With r²SCAN+rVV10, we obtain for thiophene adsorbed on hydroxylated anatase TiO2(001), with 4.7 terminal OH per nm² (coverage 0.78 per nm², intact) (remark: the real surface's reconstruction is left out) a minimum H-bond length, surface O-H···S (H···acceptor distance) of 2.41 Å.
With DFT-HSE06, we obtain for Si substituting for Hf (SiHf) in HfZrO4 (Pc) (polar orthorhombic phase, Hf and Zr in alternate (001) planes, charge +1, spin 1/2, about C1 symmetry, nucleus: O with 1 Si at 1.62 Å, 1 Zr at 2.33 Å and 1 Hf at 2.35 Å, 2.95 Å from the atom with the most spin) a site-projected net spin of p character (PAW sphere) of 0.011 electrons.
With DFT-r2SCAN, we obtain for an In atom (bonded to 6 O; to 5 O without the defect; 2.61 Å from the defect) at interstitial H (charge -1; as a hydroxyl; nearest metals In at 2.6 Å, In at 2.7 Å, In at 3.0 Å, In at 3.1 Å and In at 3.2 Å) in glassy In2O3 (remark: not checked against measurements; a learned potential made the glass; it may ionize in a larger cell; metals trap two of the electrons, and in HSE06 such forms are almost never as stable as charge +1; includes a lasting rearrangement of the glass; without the cell's charged background, about 0.2 eV higher per unit of positive charge; with the core hole its sign may differ) an initial-state In 1s binding energy relative to the average for indium in the defect-free film of 0.21 eV and a defect-induced initial-state shift in the In 1s binding energy of the same atom of 0.00 eV.
With DFT-PBEsol, we obtain for monoclinic (P21/c) HfO2 where Al and Ce occupy 12.5% and 6.25% of the cation sites and compensating vacancies occupy 3.12% of the O sites (fully relaxed Hf26Al4Ce2O62 supercell, one special quasi-random structure) (remark: not checked against measurements) a shortest pseudocubic lattice parameter of 5.085 Å, a pseudocubic lattice parameter bpc, with apc ≤ bpc ≤ cpc of 5.125 Å and a max(apc, bpc, cpc) of 5.280 Å.
Calculations on the gas-phase reaction ZnCpMe → ZnCp + Me with a collision-limit estimate on r²SCAN-D4//PBE0-D3(BJ) (remark: not checked against measurements) yield a log10 of the upper limit to the high-pressure-limit rate constant (s⁻¹) at 200 °C of -12.9, a log10 of the upper limit to the high-pressure-limit rate constant (s⁻¹) at 300 °C of -7.4 and a log10 of the upper limit to the high-pressure-limit rate constant (s⁻¹) at 400 °C of -3.5.
Calculations on a substitutional Cr atom (CrC) in diamond (C) (neutral charge state, spin magnetic moment 2 μB) with DFT-r2SCAN yield an off-center displacement of Cr of 0.01 Å.
With r²SCAN with HSE06 band edges, we obtain for As on Mg's site in MgO (Fm-3m) a q_max (stable charge states) of 3 e and a minimum stable charge state of -3 e.
Calculations on an ordered monolayer of the phosphonic acid C10H6F17O3P (R-PO(OH)2 → RPO3H* + H*, R = 1H,1H,2H,2H-perfluorodecyl, H* on a surface anion) on clean (-111) surface of monoclinic HfO2 with optB88-vdW on rev-vdW-DF2 geometries (remark: this kind of calculation missed its lab check; at one density or more, protons moved, so the layer isn't quite the equation's product) yield a more stable of the coverages 2.29 and 3.44 by energy per molecule of 2.29 molecules/nm².
With rev-vdW-DF2//r²SCAN+rVV10, we obtain for the removal of one surface atom as AlF3(g) on initially clean amorphous Al2O3 after adsorption of 9.9 HF/nm² (surface unit cell of 1.11 nm²) (remark: not checked against measurements; a rebuilt layer, which a real surface needn't reach; an upper bound; one patch of a glass that a learned potential made; the slab may be too thin) a ΔE_rem (minimum over sites found, any ligands supplied by the surface) of 4.08 eV.
Calculations on acetylacetone (enol) adsorbed on Si(111), with one H on each top Si atom (coverage 0.87 per nm², intact) with ωB97M-V//r²SCAN+rVV10 (remark: not checked against measurements; at best metastable, as a reacted form is lower in r2SCAN+rVV10) yield an adsorption energy (negative if bound) of -0.43 eV.
With r²SCAN-D4/SMD//B3LYP-D4, we obtain for the aqueous-phase reaction of HF with SiH2(NH2)–NHSiH3 (hydrogen-rich nitride or polysilazane cluster model) that breaks the Si–N bond (3 additional explicit H₂O, etchant at 1 mol L⁻¹, associative reaction path) (remark: this method missed its lab check; the change with temperature is unreliable; probably overstates the barrier, as another protonated group would leave first; ωB97M-V's Si-N barriers are far below those from measured etch rates) a log10 k (Eyring, per bond, k in s⁻¹, 80 °C, 1 M etchant) of 5.3.
With DFT-r2SCAN, we obtain for Nb substituting for Ir at the (111) coherent twin boundary in Ir (Fm-3m) a Bader charge of Nb at the site nearest the fault plane of 1.62 e, a d_min(Nb–X) at the site nearest the fault plane, X = any neighboring atom of 2.712 Å, a niobium Bader net charge away from the fault (bulk-like site) of 1.63 e, a dNN(Nb) far from the fault of 2.713 Å and a relaxation volume far from the fault of 2.8 Å3.
Calculations on the reaction O-H* + Ru(EtCp)2 → O-Ru(EtCp)* + EtCpH (Ru(EtCp)2 = bis(ethylcyclopentadienyl)ruthenium) at a full inhibitor layer of (3-aminopropyl)triethoxysilane (bound by APTES + H* → SiC7H18NO2* + C2H6O; 1.4 per nm²), less one molecule per cell, on amorphous SiO2 with 4.1 OH per nm² (1.45 nm² cell, gas at 10 Pa) with transition-state theory on optB88-vdW//r²SCAN+rVV10 (remark: not checked against measurements; one patch of a glass that a learned potential made; the slab has a lower form; with estimated vibrations) yield an Arrhenius activation energy of the reaction from the adsorbed state at 250 °C of 2.30 eV, a log k (base 10, k in s⁻¹) for the surface reaction from the adsorbed state at 250 °C of -11.0, a log10 kr (reverse reaction, kr in s⁻¹) at 250 °C of 4.0, an Ea,des of the gaseous product at 250 °C (Arrhenius) of 1.52 eV, a decadic logarithm of the rate constant for release of the gaseous product from the surface in s⁻¹ at 250 °C of 3.1 and a log10 of the forward rate per site in s⁻¹ at 250 °C, ignoring the reverse reaction of -11.9.
Calculations on the reaction [C5HF6O2]* + Ru(tmm)(CO)3 → [C5HF6O2]Ru(tmm)(CO)2* + CO (Ru(tmm)(CO)3 = tricarbonyl(trimethylenemethane)ruthenium) at a full inhibitor layer of hexafluoroacetylacetone (enol) (bound by Hhfac → C5HO2F6* + ½ H2; 2.7 per nm²) on Cu (111), bare (1.48 nm² surface unit cell) with optB88-vdW//r²SCAN+rVV10 (remark: not checked against measurements; an unconfirmed saddle) yield a transition-state energy referenced to the reactants at infinite separation of 1.77 eV and a reaction barrier from the adsorbed state of 2.30 eV.
With transition-state theory on rev-vdW-DF2//r²SCAN+rVV10, we obtain for the reaction Mo(MeCp)(CO)2(NO) → C8H6MoNO3* + H* (by C-H scission; Mo(MeCp)(CO)2(NO) = dicarbonyl(methylcyclopentadienyl)(nitrosyl)molybdenum) on Pt (111), bare (lateral cell area 1.07 nm², under 10 Pa of gas) (remark: this method missed its lab check on sticking probabilities; assumes that the H is carried off; its electronic state is in doubt; with estimated vibrations) a log10(net TOF / s⁻¹) at 150 °C, without competing reactions of 3.3, a log10(net TOF / s⁻¹) at 250 °C, without competing reactions of 4.1, a log10(net TOF / s⁻¹) at 350 °C, without competing reactions of 4.1 and a log10(net TOF / s⁻¹) at 450 °C, without competing reactions of 4.1.
With DFT-r2SCAN, we obtain for aluminum substituting for indium together with added hydrogen near the amorphous HfO2/amorphous In2O3 interface (depth in a-In2O3 = 3.0 Å, relative to interface 1) (remark: one site in one model; not checked against measurements) a passivation reaction energy at the midgap Fermi level of amorphous In2O3, chemical potential set by H2 molecules (negative if exothermic) of -2.01 eV.